DFT results

4H-SiC (P63mc), Au on Si's site, 4H polytype, charge -2, spin 1/2, on the hexagonal site of Si, about Cs symmetry, nucleus: Si with 4 C at 1.80 to 1.91 Å, 3.07 Å from the atom with the most spin, mean of 2 alike by r2SCAN on HSE06 geometries (remark: the isotropic part lacks core polarization) => isotropic hyperfine interaction with the ²⁹Si nucleus -13.7 MHz, anisotropic part b of the silicon-29 hyperfine interaction (where A∥ = a + 2b) -0.67 MHz
sinoite (Si₂N₂O), B–B defect pair (BSi–BSi), charge -1, spin 1/2, about C1 symmetry, nucleus: Si with 1 O at 1.62 Å and 3 N at 1.71 to 1.79 Å, 1.79 Å from the atom with the most spin by PBEsol on HSE06 geometries (remark: the isotropic part lacks core polarization) => isotropic hyperfine interaction with the ²⁹Si nucleus 26.2 MHz, anisotropic part b of the silicon-29 hyperfine interaction (where A∥ = a + 2b) -0.52 MHz
α-quartz SiO₂, N–Na defect pair (N_O–Naᵢ), charge +1, spin 1/2, about C1 symmetry, nucleus: Si with 3 O at 1.60 to 1.61 Å and 1 N at 1.73 Å, 1.73 Å from the atom with the most spin by HSE06 (remark: the isotropic part lacks core polarization) => isotropic hyperfine interaction with the ²⁹Si nucleus 35.5 MHz, anisotropic part b of the silicon-29 hyperfine interaction (where A∥ = a + 2b) -0.63 MHz
zincblende SiGe (No. 216), Re incorporated on the Si sublattice (ReSi), an ordered alloy, charge 0, spin 1/2, about D2d symmetry, nucleus: Si with 4 Ge at 2.40 Å, 7.85 Å from the atom with the most spin, mean of 4 alike by r2SCAN on HSE06 geometries (remark: the isotropic part lacks core polarization) => isotropic hyperfine interaction with the ²⁹Si nucleus 2.18 MHz, anisotropic part b of the silicon-29 hyperfine interaction (where A∥ = a + 2b) 0.16 MHz
c-Si, Pt–Zn defect pair (PtSi–ZnSi), charge -1, spin 1/2, about Cs symmetry, nucleus: Si with 1 Pt at 2.32 Å and 3 Si at 2.35 to 2.39 Å, 2.32 Å from the atom with the most spin, mean of 2 alike by DD-PBE0 on HSE06 geometries (remark: sensitive to the k-mesh; rough, as it's sensitive to the k-mesh; the isotropic part lacks core polarization) => isotropic hyperfine interaction with the ²⁹Si nucleus -21.1 MHz, anisotropic part b of the silicon-29 hyperfine interaction (where A∥ = a + 2b) -4.98 MHz
wurtzite AlN (No. 186), Be–Si defect pair (BeAl–SiAl), charge +1, spin 1/2, about Cs symmetry, nucleus: Si with 4 N at 1.77 to 1.78 Å, part of the defect, 4.97 Å from the atom with the most spin by HSE06 (remark: the isotropic part lacks core polarization) => isotropic hyperfine interaction with the ²⁹Si nucleus -0.55 MHz, anisotropic part b of the silicon-29 hyperfine interaction (where A∥ = a + 2b) -0.35 MHz
zincblende BN, Si–vacancy defect pair (SiB–VB), charge +1, spin 3/2, about Cs symmetry, nucleus: Si with 4 N at 1.65 to 1.71 Å, part of the defect, 4.03 Å from the atom with the most spin by HSE06 (remark: the isotropic part lacks core polarization) => isotropic hyperfine interaction with the ²⁹Si nucleus 3.79 MHz, anisotropic part b of the silicon-29 hyperfine interaction (where A∥ = a + 2b) -0.34 MHz
β-Si₃N₄ (No. 176), Ge–Mg defect pair (GeSi–MgSi), charge -1, spin 1/2, about Cs symmetry, nucleus: Si with 4 N at 1.73 to 1.74 Å, 3.31 Å from the atom with the most spin, mean of 2 alike by DD-PBE0 on HSE06 geometries (remark: the isotropic part lacks core polarization) => isotropic hyperfine interaction with the ²⁹Si nucleus 2.97 MHz, anisotropic part b of the silicon-29 hyperfine interaction (where A∥ = a + 2b) -0.58 MHz